DFT results

According to GGA-PBE, MgScZr₆Si₈ (C2) has an average distance d_avg from Sc to the 7 nearest atoms of 2.805 Å and an average distance d_avg from Mg to the 7 nearest atoms of 2.843 Å.
According to rVV10, a (111) film of Cr (~11 Å thick, outermost Cr replaced by Fe) (remark: doubtful) has a net spin moment of 0.24 μ_B/atom.
According to r²SCAN, PdNiGaAs (010) (Pmn2₁) (t_film = 16.9 Å) has a surface energy per unit area of 1.37 J/m².
According to MACE-MPA-0 (machine-learned potential), Ge₂SbGaSe₅ (P3m1) (remark: doubtful: it includes the strain energy of another functional's geometry) has a formation energy of -0.28 eV per atom.
According to GGA-PBE, a sheet of WSTe (P3̄m1) (number of layers: 3) (remark: doubtful) has an electron affinity of 4.65 eV.
At the GGA-PBEsol level, FeCo₂Ni (P4/mmm) shows a B_0 of 232 GPa.
According to GGA-PBEsol, ScVSi₂ (Pmc2₁) has a calculated energy band gap of 0.00 eV.
At the DFT-LDA level, SbTiO₃ (112̄0) (R3m) (t_film = 8.5 Å) (remark: doubtful: it includes the strain energy of another functional's geometry) shows a surface energy per unit area of 0.49 J/m².
According to r²SCAN, Mg₇ZnO₈ (P2/m) has a calculated largest eigenvalue gap in the neighborhood of the Fermi level of 4.382 eV and a calculated energy separation between the highest filled and lowest empty states of 4.382 eV.
At the GGA-PBEsol level, Sc₃Ga₂N₅ (001) (C2/m) (t_film = 19.7 Å) shows a mean nearest-neighbour (NN) spacing of 2.066 Å, a film thickness (nucleus to nucleus) of 18.68 Å and a smallest interatomic separation of 1.921 Å.
At the HSE06@PBE level, a sheet of W2MoS3Se3 (Cm) (2 layers) (remark: doubtful) shows an electron affinity of 3.26 eV.
According to GGA-PBE, AgTaO₃ (R3̄c) has a unit-cell parameter a of 5.565 Å, a lattice constant c of 13.93 Å, a crystal density of 8.982 g/cm^3, a mean nearest-neighbour (NN) spacing of 2.098 Å and an average distance d_avg from Ta to the 6 nearest atoms of 2.009 Å. In the lab, AgTaO3 (perovskite type) shows a density of 9.244 g/cm³ (X-ray cell volume).
According to r²SCAN, CuAu-type NaBi (110) (t_film = 7.2 Å) (remark: doubtful) has a density of electronic states g(E) within roughly 0.2 eV on either side of the Fermi level of 0.786 states/eV per atom.
At the GGA-PBEsol level, Cl substituting for O (site 1 of 2) in YScO3 (R32) (1 in 18) shows a ΔE_sub of 4.15 eV.
At the MACE-MPA-0 (machine-learned potential) level, PdRu (C2/m) shows a V/N of 14.4 A^3/atom.
According to optB86b-vdW, a N-on-C substitution (next to 5 Hf and 1 Ti) in Hf₂TiC₃ (I4/mmm) (1/15 substitution) has a density of electronic states g(E) within roughly 0.4 eV on either side of the Fermi level of 0.164 states/eV per atom.